orthorhombic Cs$_3$Br$_2$Cl [No. 63] by PET-OMAD-S (machine-learned potential) -> mean atomic volume 44.3 Å3/atom